crystal	space group	theory	result	measured
monoclinic PtHgS2	P21/c, monoclinic	r2SCAN+rVV10	ρ 9.28 g/cc; crystal binding energy relative to isolated atoms 3.62 eV/atom	-
tetragonal BePtIrTc	P4mm, tetragonal	r2SCAN	ρ 16.16 g/cc; energy above the lowest-energy combination of other phases 100 meV/atom; crystal binding energy relative to isolated atoms 6.17 eV/atom; total density of states (TDOS) at EF 0.38 per eV per atom	-
orthorhombic Ca3LiC4	Immm, orthorhombic	r2SCAN	ρ 2.30 g/cc; energy above the lowest-energy combination of other phases 140 meV/atom; crystal binding energy relative to isolated atoms 4.88 eV/atom; total density of states (TDOS) at EF 0.44 per eV per atom	-
cubic TaCoSr2O6	Fm-3m, cubic	r2SCAN	ρ 7.25 g/cc; energy above the lowest-energy combination of other phases -15 meV/atom; crystal binding energy relative to isolated atoms 6.16 eV/atom	-
Li2CN2	I4/mmm	r2SCAN+rVV10	ρ 1.56 g/cc; energy above the lowest-energy combination of other phases -354 meV/atom; crystal binding energy relative to isolated atoms 4.89 eV/atom	density = 1.51 g/cm³ (tetragonal)
monoclinic Cd(IO3)2 (cadmium iodate)	P21, monoclinic	r2SCAN	ρ 5.33 g/cc; crystal binding energy relative to isolated atoms 2.87 eV/atom	Cd(IO3)2 (phase not stated): density = 6.43 g/cm³ (298 K)
monoclinic Na2SO4 (sodium sulfate)	C2, monoclinic	r2SCAN	ρ 2.40 g/cc; crystal binding energy relative to isolated atoms 4.24 eV/atom	Na2SO4 (Fddd): density = 2700 kg/m³ (323 to 373 K), cohesive energy = 687.7 kcal/mol (standard atomization enthalpy)
hexagonal Ca2La2O7B2F2	P-62m, hexagonal	r2SCAN	ρ 4.57 g/cc; energy above the lowest-energy combination of other phases 65 meV/atom; crystal binding energy relative to isolated atoms 6.54 eV/atom	-
orthorhombic Rb2ZrO3 (rubidium zirconate)	Cmcm, orthorhombic	r2SCAN+rVV10	ρ 4.47 g/cc; energy above the lowest-energy combination of other phases -45 meV/atom; crystal binding energy relative to isolated atoms 5.41 eV/atom	-
tetragonal TeCl4 (tellurium tetrachloride)	P41212, tetragonal	r2SCAN+rVV10	ρ 2.84 g/cc; energy above the lowest-energy combination of other phases 42 meV/atom; crystal binding energy relative to isolated atoms 2.31 eV/atom	TeCl4 (C2/c): density = 3 g/cm³ (298 K), cohesive energy = 2.11 eV per atom (heats of formation)
CrB-type AlHf	-	BEEF-vdW	ρ 8.99 g/cc; total density of states (TDOS) at EF 0.57 per eV per atom	density = 8.97 g/cm³ (Bf type, powder, directly measured density)
beta-iron tetraphosphide	-	r2SCAN	ρ 4.21 g/cc; energy above the lowest-energy combination of other phases 46 meV/atom; crystal binding energy relative to isolated atoms 3.95 eV/atom	FeP4 (monoclinic, P21/c): density = 4.13 g/cm³ (298 K, X-ray density)